Relaxed structures from a DFT study of amorphous Ir35Ti65; melt-quenched

They can include metastable forms, forms that only their symmetry keeps from distorting, and reference structures, such as a clean host or a free molecule. Many lattices were held, and may come from another functional. Learned potentials proposed many of the starting structures, and made any amorphous part.

A cell of the glass (49 Ir and 91 Ti atoms), relaxed in PBEsol with its volume free:
140
Lattice="13.0351 0 0 0 13.0351 0 0 0 13.0351" pbc="T T T"
Ti 2.536 4.116 0.013
Ir 1.687 1.748 0.112
Ir 5.091 3.956 0.146
Ti 7.624 2.327 0.223
Ti 9.35 12.45 0.21
Ti 6.242 12.8 0.205
Ti 7.756 5.276 0.392
Ti 10.555 3.816 0.633
Ti 11.443 8.088 0.572
Ti 4.231 1.71 0.722
Ir 3.391 8.085 0.765
Ti 8.26 8.151 0.784
Ti 12.149 0.78 0.945
Ir 7.322 10.527 1.104
Ir 3.453 12.121 1.083
Ti 4.682 5.977 1.53
Ti 12.592 5.861 1.739
Ti 0.581 3.047 1.98
Ti 9.868 6.269 2.038
Ti 0.922 8.381 2.004
Ti 9.931 10.114 2.089
Ir 2.003 5.79 2.18
Ti 5.645 8.591 2.23
Ti 0.108 11.147 2.19
Ir 6.27 1.3 2.284
Ir 1.394 0.35 2.429
Ti 9.796 1.693 2.376
Ti 6.3 3.806 2.436
Ir 10.815 12.391 2.522
Ir 8.794 4.079 2.649
Ir 7.114 6.553 2.63
Ti 5.377 11.556 2.594
Ti 3.518 3.74 2.792
Ti 2.763 10.319 2.757
Ti 8.055 12.453 2.851
Ir 11.55 3.994 3.034
Ir 11.57 8.357 3.149
Ti 3.814 0.648 3.332
Ti 3.223 7.507 3.597
Ti 8.874 8.038 3.837
Ti 7.22 10.063 3.981
Ti 12.477 1.455 4.058
Ti 0.908 4.571 4.142
Ir 4.929 5.535 4.137
Ir 2.14 2.299 4.225
Ti 7.773 2.045 4.296
Ir 4.598 9.484 4.282
Ti 10.816 6.114 4.515
Ir 0.685 9.666 4.509
Ir 9.507 10.694 4.593
Ti 7.652 5.093 4.74
Ti 0.541 7.177 4.75
Ti 11.852 11.37 4.68
Ir 6.065 0.367 4.82
Ti 1.555 12.357 4.761
Ti 9.982 0.385 4.913
Ti 9.954 3.118 4.941
Ti 5.46 3.038 5.096
Ti 6.22 7.682 5.204
Ti 4.354 11.847 5.308
Ir 12.017 4.301 5.85
Ti 11.276 8.82 5.794
Ti 3.245 4.378 5.886
Ti 2.69 9.725 5.987
Ir 3.46 7.032 6.097
Ir 8.795 6.953 6.123
Ti 7.591 11.897 6.078
Ir 12.655 0.128 6.29
Ti 3.422 1.363 6.325
Ti 0.875 2.716 6.317
Ir 5.916 9.982 6.51
Ir 7.499 3.514 6.742
Ti 8.587 9.418 6.675
Ir 1.177 5.588 6.782
Ti 5.664 5.677 6.872
Ti 8.651 1.312 6.969
Ti 9.803 4.885 7.03
Ti 0.202 10.77 7.127
Ti 11.318 1.986 7.246
Ir 2.26 12.387 7.198
Ti 11.939 6.611 7.295
Ti 10.252 11.782 7.291
Ti 5.993 0.871 7.352
Ti 1.281 8.154 7.51
Ir 5.008 3.347 7.72
Ti 4.466 8.405 7.977
Ti 4.41 11.57 8.047
Ir 7.052 7.786 8.126
Ir 2.402 3.334 8.329
Ir 11.275 9.497 8.292
Ti 9.649 7.465 8.435
Ti 0.769 1.217 8.524
Ti 3.031 5.895 8.596
Ir 9.486 3.122 8.723
Ti 0.021 4.227 8.747
Ir 8.028 12.476 8.733
Ti 7.66 5.163 8.816
Ir 2.35 10.05 8.762
Ti 6.73 10.408 8.789
Ir 11.985 12.414 8.976
Ti 3.826 1.17 9.114
Ti 6.996 2.348 9.404
Ir 5.374 6.311 9.588
Ti 0.231 7.005 9.642
Ti 9.864 0.884 9.716
Ti 10.646 5.411 9.725
Ir 11.858 2.435 9.934
Ir 8.68 9.31 9.863
Ir 1.814 12.487 9.922
Ti 4.375 3.805 10.118
Ti 0.194 10.296 10.052
Ti 5.883 12.719 10.132
Ti 10.113 11.335 10.339
Ti 2.837 8.339 10.519
Ir 4.464 10.565 10.492
Ti 5.964 8.535 10.642
Ti 1.962 2.347 10.761
Ir 1.857 5.001 10.763
Ti 10.941 8.296 10.8
Ti 8.219 6.948 10.941
Ti 12.699 0.307 11.18
Ti 9.199 3.616 11.206
Ti 6.617 4.454 11.232
Ir 7.946 0.548 11.434
Ir 5.259 1.74 11.414
Ti 7.427 10.92 11.53
Ti 12.395 5.682 11.733
Ti 4.205 6.136 11.731
Ti 3.47 12.72 11.731
Ir 0.191 8.545 11.786
Ti 12.801 3.072 12.183
Ir 10.403 1.626 12.366
Ir 10.051 6.08 12.485
Ir 9.593 9.807 12.478
Ti 1.541 6.762 12.747
Ti 11.876 10.827 12.737
Ir 6.05 7.497 12.883
Ti 1.954 9.983 12.854
Ti 4.82 10.14 12.981
Ir 0.938 12.228 12.987

A cell of the glass (49 Ir and 91 Ti atoms), relaxed in PBEsol with its volume free:
140
Lattice="13.0328 0 0 0 13.0328 0 0 0 13.0328" pbc="T T T"
Ti 3.797 0.097 0.075
Ti 0.964 6.492 0.085
Ti 9.954 3.598 0.159
Ti 6.578 8.297 0.162
Ti 9.515 8.86 0.216
Ti 4.433 10.356 0.316
Ir 6.289 12.532 0.303
Ti 6.22 3.872 0.388
Ti 8.864 11.767 0.375
Ir 8.152 6.183 0.502
Ti 12.519 9.121 0.556
Ti 1.403 3.777 0.742
Ti 8.113 1.621 0.774
Ir 12.474 2.06 1.043
Ti 10.918 6.602 1.362
Ti 2.297 8.848 1.427
Ti 5.754 6.099 1.647
Ir 6.932 10.251 1.609
Ir 2.295 11.72 1.597
Ti 12.998 12.556 1.702
Ir 3.01 6.303 1.828
Ir 11.102 10.939 1.83
Ti 2.124 1.384 2.038
Ti 5.468 1.55 1.97
Ti 3.799 3.919 2.176
Ti 12.216 4.296 2.294
Ir 0.106 7.458 2.38
Ti 8.532 4.771 2.505
Ti 8.106 7.905 2.512
Ti 10.053 0.319 2.554
Ir 10.158 2.824 2.551
Ti 5.029 8.536 2.573
Ti 4.906 11.889 2.584
Ir 7.528 12.738 2.69
Ir 6.221 3.679 3.022
Ti 9.03 10.651 3.104
Ti 0.631 9.956 3.302
Ti 11 8.796 3.392
Ir 3.346 10.196 3.472
Ti 1.391 5.561 3.637
Ti 12.721 1.655 3.683
Ir 3.718 0.803 3.903
Ti 8.06 2.149 3.947
Ir 2.124 3.145 3.852
Ir 2.465 7.823 4.016
Ti 4.151 5.829 4.206
Ir 6.404 7.049 4.21
Ti 11.732 11.903 4.199
Ti 1.591 12.298 4.212
Ti 11.669 6.238 4.305
Ir 9.203 6.45 4.433
Ti 6.568 10.493 4.447
Ti 6.075 0.378 4.642
Ti 10.314 3.911 4.826
Ir 10.554 1.291 5.012
Ti 4.678 2.926 4.953
Ir 12.935 4.095 5.05
Ti 7.139 4.752 5.111
Ir 0.072 7.98 5.145
Ti 8.345 8.686 5.335
Ti 8.689 12.738 5.347
Ti 4.599 8.466 5.441
Ir 10.091 10.558 5.545
Ti 4.178 11.471 5.451
Ti 1.908 1.661 5.852
Ir 12.995 0.173 6.118
Ir 2.382 9.755 6.099
Ti 12.875 10.386 6.166
Ti 2.328 4.23 6.289
Ti 2.215 7.003 6.434
Ti 10.814 8.224 6.412
Ir 4.563 5.504 6.613
Ir 4.179 0.718 6.741
Ir 6.839 1.669 6.774
Ti 12.114 2.532 6.817
Ti 9.125 2.672 6.917
Ti 9.23 5.897 6.867
Ti 6.363 12.113 6.946
Ti 6.626 7.054 6.995
Ir 6.308 9.559 7.008
Ti 12.871 5.661 7.117
Ti 2.082 12.254 7.276
Ti 10.845 12.667 7.267
Ir 7.184 4.423 7.555
Ti 8.64 10.709 7.598
Ti 4.884 3.159 7.746
Ir 0.019 8.159 7.828
Ir 10.894 4.493 8.004
Ti 3.995 7.911 8.219
Ir 8.679 8.106 8.177
Ir 10.901 9.952 8.337
Ti 4.257 10.782 8.342
Ti 8.336 0.347 8.454
Ti 2.602 2.074 8.591
Ti 1.742 9.748 8.632
Ir 12.993 11.616 8.557
Ir 0.615 3.585 8.696
Ti 2.754 5.076 8.749
Ir 10.523 1.761 8.857
Ti 0.05 0.994 9.084
Ti 5.513 5.642 9.08
Ti 5.271 0.603 9.168
Ti 10.938 7.362 9.248
Ir 6.619 11.186 9.304
Ti 7.364 2.699 9.495
Ti 8.226 5.849 9.512
Ti 6.364 8.464 9.503
Ti 1.201 7.226 9.823
Ti 2.339 12.239 9.995
Ti 12.481 5.234 10.222
Ti 10.58 12.563 10.171
Ti 10.101 3.888 10.283
Ti 9.339 10.048 10.408
Ti 4.736 3.572 10.543
Ir 3.724 6.705 10.476
Ti 12.477 9.785 10.46
Ti 3.853 9.405 10.697
Ir 3.409 1.336 10.78
Ti 1.772 3.695 11.007
Ti 7.639 12.76 11.039
Ir 8.25 7.925 11.106
Ir 4.653 11.822 11.105
Ir 12.884 12.472 11.207
Ir 9.222 1.597 11.346
Ti 12.157 2.524 11.27
Ir 7.859 4.01 11.608
Ir 12.113 7.423 11.628
Ti 6.235 6.16 11.657
Ti 9.96 6.139 11.804
Ir 1.657 8.722 11.843
Ti 6.796 10.387 11.758
Ti 5.959 1.628 11.907
Ir 10.947 10.794 12.223
Ti 1.234 1.156 12.284
Ti 1.612 11.066 12.387
Ti 3.707 5.238 12.633
Ir 12.124 4.696 12.663
Ti 10.938 0.491 12.867
Ir 4.159 7.831 12.92
Ir 3.646 2.69 13.027

A cell of the glass (49 Ir and 91 Ti atoms), relaxed in PBEsol with its volume free:
140
Lattice="12.9954 0 0 0 12.9954 0 0 0 12.9954" pbc="T T T"
Ti 6.482 2.661 0.087
Ti 4.867 7.532 0.095
Ir 11.995 10.726 0.121
Ir 1.589 1.272 0.386
Ir 8.048 10.634 0.48
Ir 4.444 11.072 0.469
Ti 0.067 5.775 0.625
Ti 1.589 11.212 0.723
Ti 9.175 3.14 0.757
Ti 9.755 6.244 0.755
Ti 12.344 0.153 1.141
Ir 1.932 4.15 1.245
Ti 10.124 9.279 1.253
Ti 8.336 0.479 1.379
Ti 12.573 2.998 1.368
Ti 5.263 5.093 1.408
Ti 4.147 0.677 1.595
Ti 2.669 6.503 1.625
Ti 0.35 8.667 1.629
Ti 7.227 7.566 1.701
Ti 3.122 9.18 1.771
Ir 7.858 4.934 1.977
Ir 10.223 11.871 2.133
Ti 5.777 9.761 2.227
Ir 6.364 12.288 2.267
Ir 4.234 3.069 2.406
Ir 11.514 7.073 2.411
Ti 10.579 1.322 2.644
Ti 6.507 2.213 2.683
Ti 10.77 4.611 2.72
Ir 1.524 12.796 2.735
Ir 4.828 7.328 2.935
Ti 1.919 2.402 3.039
Ti 12.428 10.986 3.006
Ti 8.247 10.584 3.14
Ti 3.745 11.666 3.222
Ir 8.765 2.726 3.31
Ti 0.582 5.484 3.413
Ti 9.175 7.108 3.513
Ir 10.564 9.415 3.711
Ir 1.563 10.151 3.794
Ir 12.424 3.306 4.048
Ti 3.293 5.049 4.014
Ti 6.433 5.596 3.965
Ir 2.262 7.53 3.962
Ti 12.772 0.757 4.053
Ir 5.234 0.645 4.293
Ti 8.089 0.408 4.438
Ti 12.779 8.105 4.433
Ti 4.044 9.443 4.44
Ti 6.829 8.413 4.634
Ir 9.145 4.891 4.726
Ti 4.362 2.915 5.095
Ti 6.227 11.22 5.064
Ti 10.584 12.435 5.061
Ti 2.73 0.771 5.241
Ti 10.379 2.391 5.278
Ti 7.32 3.097 5.489
Ti 11.422 5.81 5.492
Ti 1.445 3.446 5.571
Ir 8.951 10.558 5.61
Ti 4.417 6.985 5.653
Ti 11.939 10.243 5.85
Ti 1.194 11.719 5.81
Ti 9.933 8.174 5.99
Ir 3.798 11.653 6.143
Ti 1.3 6.295 6.213
Ir 5.53 4.785 6.301
Ti 1.874 9.016 6.314
Ir 0.147 1.259 6.381
Ti 7.887 6.19 6.444
Ti 5.901 0.658 6.655
Ir 4.967 9.289 6.704
Ir 12.188 3.866 6.844
Ir 8.669 1.503 6.948
Ir 12.341 8.077 7.081
Ti 7.528 9.412 7.25
Ti 3.175 4.69 7.265
Ti 9.784 4.267 7.371
Ti 8.338 12.128 7.38
Ir 2.634 2.002 7.515
Ir 11.711 12.084 7.62
Ti 11.111 1.629 7.876
Ir 6.241 7.236 7.864
Ir 7.281 3.532 8.025
Ir 3.402 7.47 7.97
Ir 5.822 11.471 8.02
Ti 5.009 2.695 8.066
Ir 9.997 6.834 8.2
Ti 10.223 10.014 8.287
Ti 12.364 5.916 8.424
Ti 0.29 10.26 8.355
Ti 3.165 10.352 8.405
Ti 0.898 0.075 8.496
Ti 0.801 3.284 8.665
Ti 3.87 0.233 8.826
Ti 5.07 5.345 9.049
Ti 1.292 7.935 9.213
Ti 6.809 0.666 9.338
Ti 5.581 9.169 9.335
Ir 2.043 5.515 9.372
Ti 8.013 5.479 9.353
Ti 9.028 2.407 9.512
Ir 9.6 12.922 9.524
Ti 8.378 8.311 9.577
Ir 11.688 8.489 9.763
Ti 11.251 3.927 9.897
Ti 3.364 3.465 10.037
Ir 12.265 1.547 10.072
Ti 7.929 11.063 10.141
Ti 11.591 11.574 10.195
Ir 1.881 11.437 10.306
Ir 2.044 1.411 10.484
Ti 3.811 7.348 10.477
Ti 5.076 11.449 10.457
Ti 6.387 3.397 10.582
Ir 6.363 7.143 10.678
Ti 10.205 6.392 10.842
Ir 4.986 1.342 11.046
Ir 12.864 5.952 10.977
Ir 8.864 3.999 11.368
Ti 0.374 9.637 11.385
Ti 10.107 9.65 11.356
Ti 3.308 9.713 11.637
Ir 8.232 1.196 11.746
Ti 0.692 3.337 11.703
Ti 0.3 12.851 11.738
Ir 4.937 5.07 11.841
Ti 2.473 5.49 11.935
Ti 10.858 1.864 12.041
Ti 6.367 9.519 12.016
Ti 3.298 12.78 12.074
Ir 8.561 7.971 12.356
Ti 9.784 12.22 12.408
Ti 7.35 5.625 12.497
Ti 11.728 7.793 12.492
Ti 6.445 12.557 12.495
Ir 11.267 4.403 12.628
Ir 1.753 7.856 12.63
Ti 3.621 2.882 12.717
